Q: What does TASK give for O interstitial near the amorphous HfO2/amorphous Al2O3 interface (in amorphous Al2O3, 1.9 Å from interface 1, coordinated by 1 Al and 2 Hf in charge state +2 and by 2 Al and 1 Hf in charge state -2) (remark: one site in one model; a metastable level in HSE06; the defect moves or rebonds away from this site; not converged with the cell's size; its depth differs with its charge; the same calculation in HSE06 missed its lab check)?
A: The (-1/-2) charge transition level above the VBM of amorphous HfO2 is 1.12 eV.